Ba5V3O12F apatite, lanthanum replacing barium, site 4f at 1/3 2/3 0.0
functional: r2SCAN with HSE06 band edges
remark: further charges may be stable
spectral width of the emission at room temperature (h⁺ capture, initial q = 0): 0.44 eV

zinc-blende GaAs (F-43m), V_Ga-mediated Zr_Ga diffusion, q = -2
functional: r2SCAN
migration barrier in all three dimensions: 2.05 eV
energy of the highest saddle point for an impurity jump: 0.35 eV